Computed values

According to GW (G0W0 from PBE), Sc₂S₂Se (No. 119) has a computed direct band gap of 1.651 eV.
According to DFT (LDA), AlGaIn₂Se₆ (No. 8) has a computed direct band gap of 0.605 eV.
According to HSE06@PBE, ZnCd₂MgO₄ (No. 6) (+0.8% biaxial strain parallel to (100)) has a computed direct band gap of 2.022 eV.
At the revTPSS level, a 2D sheet of GaAgBr₄ shows a computed direct band gap of 1.618 eV.
At the B3LYP level, cubic CaTiO3 (Pm-3m) shows a computed direct band gap of 4.108 eV. As measured, CaTiO3 (orthorhombic perovskite, Pnma) has a smallest direct gap of 3.5 eV (Gamma-Gamma, approximate).
At the HSE03 level, a 2D sheet of ordered CdS₀.₅Se₀.₅ shows a computed direct band gap of 2.345 eV.
At the DFT-PBE level, ZrSi₃O₈ (No. 42) shows a computed direct band gap of 5.058 eV.
At the DFT-r2SCAN level, MgGeO₂ (No. 129) shows a computed direct band gap of 2.509 eV.